DFT results

As$_{2}$SSe$_{2}$ (R$\bar{3}$m); DFT-LDA; formation energy from the elements -0.19 eV per atom